Calculated properties

According to SevenNet-l3i5 (machine-learned potential), B$_{2}$Nb$_{4}$SbSn [P-6m2, No. 187] has a modulus of rigidity (Hill average) of 43.60 GPa, a Young's modulus (Voigt–Reuss–Hill average) of 118.9 GPa, an elastic stiffness coefficient c$_{11}$ of 182.1 GPa, an elastic stiffness coefficient c$_{12}$ of 97.99 GPa, an elastic stiffness coefficient c$_{13}$ of 137.5 GPa and an elastic stiffness coefficient c$_{33}$ of 240.4 GPa.